Calculated properties

r2SCAN+rVV10 run on unsupported 6-cation-layer HfO2 (100) slab cleaved from the antipolar Pbca phase, orientation given for a 10.0 × 5.2 × 5.0 Å bulk cell, 2×1 slab cell, adsorbate-free (remark: the same calculation in HSE06 missed its lab check; the k-mesh can miss a band edge) finished: ionization energy from the bulk VBM averaged over both surfaces = 8.68 eV
r2SCAN+rVV10 run on isolated slab with 6 metal-atom layers built from bulk P42/nmc HfO2 in the (101) orientation, hkl for a 3.6 × 3.6 × 5.2 Å cell, adsorbate-free, 2 Hf → Lu substitution + 1 O vacancy per 45 Å² cell, Lu in cation layer 2 (surface = 1) (remark: not checked against measurements; the doped film is only metastable; the k-mesh can miss a band edge; 4f levels left out) finished: dopant-side surface ionization potential = 6.14 eV, energy from the valence band maximum to the vacuum level at the far face = 7.16 eV, surface electron affinity on the side of the slab closer to the dopants = 1.82 eV, electron affinity (EA) at the face farther from the dopants = 2.84 eV, calculated band-gap energy (counting any surface states) = 4.32 eV
r2SCAN+rVV10 run on freestanding MgO thin film with (100) surfaces and 8 cation layers derived from the Fm-3m rocksalt structure, 2×2 supercell, 1 × (O adsorbed as peroxide) per 35 Å² cell on each surface (remark: the same calculation in HSE06 missed its lab check; the k-mesh can miss a band edge) finished: ionization energy from the bulk VBM averaged over both surfaces = 6.47 eV
one-shot HSE06 on r2SCAN+rVV10 orbitals and geometries run on isolated slab with 6 metal-atom layers built from bulk P42/nmc ZrO2 in the (001) orientation, each surface loses 1 O per 26 Å² cell and gains 2 Cl per O lost, hkl referred to a 3.6 × 3.6 × 5.2 Å cell (remark: not checked against measurements; it may have no barrier to the lower form; only metastable; the k-mesh can miss a band edge) finished: IP (average of both sides) = 8.77 eV, mean electron affinity of the two faces = 4.27 eV, calculated band-gap energy (counting any surface states) = 4.49 eV